r2SCAN+rVV10 gives a polar Pca2_1 ZrO2(001) slab between the (111) faces of two copper electrodes shorted together (8 cation planes thick, fcc Cu strained to fit the film, abrupt single-domain model, polarization counted from cubic fluorite, at the interface that the polarization points away from) (remark: not checked against measurements) an areal density of contacts from the film's O to the electrode's Cu of 15.0 per nm², a shortest length of contacts from the film's O to the electrode's Cu of 1.94 Å, a mean length of contacts from the film's O to the electrode's Cu of 2.04 Å, an areal density of contacts from the film's Zr to the electrode's Cu of 27.5 per nm², a shortest length of contacts from the film's Zr to the electrode's Cu of 2.95 Å and a mean length of contacts from the film's Zr to the electrode's Cu of 3.37 Å.
PBEsol with spin–orbit coupling + Landauer transport gives fcc Ir Σ5 (210)[001] symmetric tilt grain boundary with W segregant (substituting for Ir, 1.21 solute atoms per nm²) (remark: the same calculation in r2SCAN missed its lab check on pure metals' clean boundaries; may not be converged) a specific resistance added to the clean boundary's of 0.070 fΩ m², a specific resistance of 0.566 fΩ m², a mean electron reflection probability of 52.5 % and a Landauer conductance per area of 0.9281 ×10¹⁵ S/m².
PBE0-D3(BJ) on r2SCAN+rVV10 geometries gives one Ne atom in vitreous AlN (at one cell's lowest site, centred 2.05 Å from the nearest atom of the undisturbed glass, closest contact Ne to N 2.55 Å) (remark: not checked against measurements; a learned potential made the glass; bonds of the glass change) a solution energy (from the free gas, negative if bound) of 0.72 eV.
optB88-vdW//rev-vdW-DF2 predicts that the dissociation of adsorbed C2H6 into 2 adsorbed CH3 on Ru/Si-terminated CsCl-type RuSi(110) (remark: not checked against measurements) has a reaction energy (each species adsorbed separately) of 0.81 eV.
r2SCAN+rVV10 gives a free-standing (110) film of 6 cation layers cut from tetragonal (P42/nmc) ZrO2 (indexed on a 3.6 × 3.6 × 5.2 Å cell, with 2 × (O replaced by NH) on each face per 26 Å² cell) (remark: not checked against measurements; it may have no barrier to the lower form; sensitive to the arrangement of H; only metastable) a magnitude of the difference between its faces' vacuum levels of 0.01 eV and a change in ionisation energy from the bare film (from the bulk band edge, mean of both faces) of -1.90 eV.
RPBE//rev-vdW-DF2 predicts that TiHBr3* on γ-TiAl(110) with Al termination (remark: the same calculation in rev-vdW-DF2 missed its lab check) has a formation energy (against Ti(s), HBr(g) and H2(g)) of -5.05 eV.
DFT (PBEsol) gives wurtzite ZnO with 4.17% Mg on the cation sublattice (stress-free, one quasi-random Zn46Mg2O48 cell, single domain) (remark: not checked against measurements) a piezoelectric constant e33 of 1.26 C/m², a piezoelectric constant e31 of -0.64 C/m², a piezoelectric constant e15 of -0.49 C/m² and a piezoelectric constant e31,f of a clamped film of -1.28 C/m².
r2SCAN+rVV10 predicts that the band of the Si-H stretch of SiH bonded to two Cl and Ge (one mode per cell) at the reacting site after the step SiH2Cl2(g) → SiHCl2* + H* (at two bonded surface atoms (bare Ge and bare Ge)) on otherwise H-terminated Ge(110) (1.4 nm² cell) (remark: not checked against measurements; this method's intensities are noisy on Si and Ge, and weak ones by twofold or more; the product may have lower forms) has an infrared intensity (per cell, field normal to the surface) of 0.0 km/mol.
LAK on r2SCAN geometries gives an O atom (bonded to 1 Ga and 3 Zn; 3.59 Å from the defect) at interstitial H (charge -1; as H on metal; nearest metals Ga at 1.6 Å, Zn at 2.0 Å, Ga at 2.7 Å, Ga at 2.8 Å and Zn at 3.0 Å) in amorphous InGaZnO4 generated with a cooling rate of 3 K/ps (remark: such values missed their lab check; a learned potential made the glass; usually not the lowest form at this charge) a quadrupole coupling C_Q of ¹⁷O of 3.11 MHz.
r2SCAN+rVV10 predicts that the reaction Hf(NMe2)4 → C8H23HfN4* + H* (by C-H scission; Hf(NMe2)4 = tetrakis(dimethylamido)hafnium) at a full inhibitor layer of ethanethiol (bound by EtSH → C2H5S* + ½ H2; 6.1 per nm²), less one molecule per cell, on bare (110) face of tungsten (1.48 nm² cell) (remark: the inhibitors move aside, over an unknown barrier) has a Bader charge of the reacting W atom at the transition state of 0.26 e, a Bader charge of the reacting C atom at the transition state of 0.23 e and a Bader charge of the reacting H atom at the transition state of -0.21 e.
rev-vdW-DF2 predicts that the reaction Ru(Me-amd)2(CO)2* → Ru(Me-amd)(CO)2* + Me-amd* on Ru(10-11) (Me-amd: N,N'-dimethylacetamidinate) (remark: this method puts whole depositions too far uphill) has a reaction energy (each species adsorbed separately) of -1.23 eV.
DFT (r2SCAN) gives an O atom (bonded to 4 In; 2.61 Å from the defect) at interstitial H (charge -1; as H on metal; nearest metals Zn at 1.8 Å, In at 1.9 Å, Zn at 3.0 Å, Zn at 3.1 Å and In at 3.2 Å) in amorphous InGaZnO_x (In/Ga/Zn molar ratio 4/2/3) (remark: such values missed their lab check; a learned potential made the glass; usually not the lowest form at this charge) a quadrupole coupling C_Q of ¹⁷O of 3.11 MHz and a field-gradient asymmetry η of 0.80.
r2SCAN+rVV10 gives the reaction SiCl4(g) → SiCl3* + Cl* (dissociative adsorption) at two neighbouring atoms of a step's edge (bare Si and bare Si) on otherwise H-covered Si(001)-(2×1) with SB steps (nonrebonded) (4.73 nm² cell) a Si-Si distance at the transition state (a bond that the reaction forms) of 3.08 Å, a Cl-Si distance at the transition state (a bond that the reaction forms) of 3.58 Å, a Si-Cl distance at the transition state (a bond that the reaction breaks) of 2.09 Å and a lower bound on the transition state's imaginary frequency of 130 cm-1.
ωB97M-V/C-PCM//B3LYP-D4 predicts that the aqueous cleavage of the Si-O bond of Si(OH)3-OAs(OH)2 (a cluster model of arsenic-doped oxide) by water (3 further explicit waters, in pure water, associative path) (remark: this method missed its lab check; the change with temperature is unreliable) has a log10 of the Eyring rate per bond in s⁻¹ (80 °C, in pure water) of -1.4 and a log10 of the Eyring rate per bond in s⁻¹ (160 °C, in pure water) of -0.5.
scalar-relativistic Hartree-Fock predicts that an isolated system of one neutral titanium atom and one neutral yttrium atom (lowest electronic state found, relative to the separate atoms) (remark: not checked against measurements) has an interaction energy (1.2 Å apart) of 57.09 eV, an interaction energy (1.3 Å apart) of 38.45 eV, an interaction energy (1.4 Å apart) of 26.17 eV, an interaction energy (1.5 Å apart) of 18.02 eV, an interaction energy (1.6 Å apart) of 12.63 eV and an interaction energy (1.8 Å apart) of 6.617 eV.
B2GP-PLYP-D3(BJ)//ωB97X-D3(BJ) predicts that the gas-phase dissociative electron attachment e⁻ + InBr3(NCMe) → InBr2(NCMe) + Br⁻ (NCMe: acetonitrile) (remark: not checked against measurements) has a thermochemical threshold energy at 0 K of 0.20 eV.
DFT (LDA) gives Hf-alloyed anatase TiO2 with 1 Hf on the Ti sublattice per 8 formula units (stress-free, space group P-42m, the ideal anatase cell's axes a ≤ b) (remark: the same calculation in r2SCAN+rVV10 missed its lab check) a soft-mode frequency along a of 110 cm-1, a soft-mode frequency along b of 110 cm-1, a soft-mode frequency along c of 309 cm-1, a soft-mode share of the ionic permittivity along a of 0.19, a soft-mode share of the ionic permittivity along b of 0.19 and a soft-mode share of the ionic permittivity along c of 0.39.
r2SCAN ΔSCF on HSE06 geometries predicts that a Ge atom (bonded to 4 O at 1.74 to 1.77 Å; 5.0 Å into the amorphous GeO2 from the interface) in a stack of GeO2/Ge(111) interface (remark: atoms' shifts narrowly missed their lab check; one small model of the interface; includes this model's interface dipole) has a core-level Ge 2p binding-energy shift (relative to the mean line inside the Ge) of 2.39 eV.
transition-state theory on rev-vdW-DF2//r2SCAN+rVV10 gives the reaction aniline → C6H6N* + H* (by C-H scission) on bare (0001) face of cobalt (0.84 nm² cell, gas at 10 Pa) (remark: this method missed its lab check on sticking probabilities; with estimated vibrations) a log10 of the rate constant of the reaction from the adsorbed state in s⁻¹ (250 °C) of 5.6.
ωB97M-V//ωB97X-D3(BJ) predicts that dissociative electron ionisation of an isolated HfO(OH)2 molecule giving neutral Hf(OH)2, O⁺ and 2 outgoing electrons (remark: not checked against measurements) has a thermochemical threshold energy at 0 K of 20.57 eV.
ωB97M-V//r2SCAN+rVV10 gives CoCp2 adsorbed on dried amorphous SiO2, with strained, exposed Si and 1.4 free OH per nm² (coverage 0.69 per nm², intact) (remark: the same calculation in r2SCAN+rVV10 missed its lab check; one small patch, and a learned potential made the glass; the surface is metastable, as it has a lower form) an adsorption energy (negative if bound) of -0.73 eV.
PBEsol (partly with r2SCAN force constants) + T-matrix and Boltzmann transport gives Y substituting for Ga (Y_Ga) in ZB GaAs (neutral, 1e20 defects/cm³) (remark: the same calculation in r2SCAN missed its lab check; from a small supercell, whose images affect the defect strongly) a mean phonon-defect scattering rate from the mass change alone (0.5 THz) of 0.0011 ns⁻¹, a mean phonon-defect scattering rate from the mass change alone (1 THz) of 0.024 ns⁻¹, a mean phonon-defect scattering rate from the mass change alone (1.5 THz) of 0.28 ns⁻¹, a mean phonon-defect scattering rate from the mass change alone (2 THz) of 2.4 ns⁻¹, a mean phonon-defect scattering rate from the mass change alone (3 THz) of 2.5 ns⁻¹ and a mean phonon-defect scattering rate from the mass change alone (4 THz) of 0.56 ns⁻¹.
r2SCAN+rVV10 predicts that the etch step (*N)2(*NH)SiH + HF(g) + H2O(g) → (*N)2(*NH)SiF + H2(g) + H2O(g) (HF replacing H, with H2O as the proton's relay) on β-Si3N4(0001) slab capped with 6.0 NH2/nm² and 6.0 NH/nm² (1.50 nm² cell) has a length of the new Si-F bond in the product of 1.61 Å.
TASK gives interstitially incorporated H close to where the SiO2 film meets the 4H-SiC(1-100) substrate (5.6 Å into the amorphous SiO2 from interface 2, bonded to 1 O at charge +1, bonded to 1 Si at charge -1) (remark: one site in one model; the same calculation in HSE06 missed its lab check) a transition level above valence band of 4H-SiC (+1/-1) of 1.71 eV.
hybrid DFT (HSE06) predicts that an O vacancy near the interface of amorphous ZrO2 on amorphous Al2O3 (5.6 Å into the amorphous ZrO2 from interface 2, at a site bonded to 3 Zr) (remark: one site in one model; a nearby site is lower; a lower state of another sort isn't counted; this method missed its lab check) has a transition level above valence band of amorphous ZrO2 (+1/0) of 3.75 eV, a transition level below conduction band of amorphous ZrO2 (+1/0) of 1.32 eV, a transition level above valence band of amorphous Al2O3 (+1/0) of 3.38 eV and a transition level below conduction band of amorphous Al2O3 (+1/0) of 2.06 eV.
r2SCAN+rVV10 predicts that a free-standing (111) film of 5 cation layers cut from polar orthorhombic (Pca21) Hf0.5Zr0.5O2 (polar axis c, Hf and Zr in alternate planes, with 4 H2O taken up on each face per 45 Å² cell) (remark: not checked against measurements) has a spacing between cation layers 1 and 2 (counted from the polarization's positive face) of 2.974 Å, a spacing between cation layers 2 and 3 (counted from the polarization's positive face) of 2.969 Å, a spacing between cation layers 3 and 4 (counted from the polarization's positive face) of 2.966 Å and a spacing between cation layers 4 and 5 (counted from the polarization's positive face) of 2.960 Å.
ωB97X-D3(BJ) gives the gas-phase reaction CH3C(O)OH + SiCl(OSiH3)3 → HCl + Si(OSiH3)3(OC(O)(CH3)) (second reactant: a molecular model of a chloride; surface modeled: silica) an activation entropy at 298 K and 1 bar (from separated reactants, singlet path) of -223.2 J/(mol K) and a zero-point contribution to the activation enthalpy (from separated reactants, singlet path) of 6.1 kJ/mol.
harmonic transition-state theory on RPBE//rev-vdW-DF2 gives the bond scission of adsorbed BH2Cl that gives BHCl* and H* on molybdenum (111) (remark: the barrier may be far too high, as the path may not begin at the reactant's lowest pose; a reactant or product has no intact minimum; further bonds break past the saddle) a log10 of the forward rate constant in s⁻¹ (200 °C) of 9.5, a log10 of the forward rate constant in s⁻¹ (300 °C) of 10.2, a log10 of the forward rate constant in s⁻¹ (400 °C) of 10.7 and a log10 of the reaction probability per collision from the gas (300 °C) of 0.0.
PBE0-D3(BJ)//ωB97X-D3(BJ) predicts that the gas-phase ligand exchange NbBr5 + AlI3 → NbBr4I + AlBrI2 (remark: not checked against measurements) has a reaction enthalpy at 298 K of -1.7 kJ/mol.
ωB97X-D3(BJ) gives the reactant complex of the gas-phase protolysis NbF5 + H2O2 → Nb(OOH)F4 + HF (singlet) an entropy at 298 K and 1 bar relative to the separated reactants of -150.3 J/(mol K) and a total Hirshfeld charge on the first reactant's atoms of -0.16 e.
r2SCAN+rVV10 gives HfO2 in the antipolar Pbca phase with Mo substituting on 12.5% of cation sites and cation vacancies on 6.25% of cation sites compensating the charge (stress-free, one quasi-random Hf26Mo4O64 cell) a volume per cation site of 32.42 Å³.
r2SCAN+rVV10 predicts that BuOH adsorbed on Si0.5Ge0.5(100)-(2×1), with one H on each dimer atom (coverage 0.82 per nm², intact) (remark: one random arrangement of the alloy) has a net Bader charge on the adsorbate of -0.03 e and a vacuum level shift on adsorption of -0.29 eV.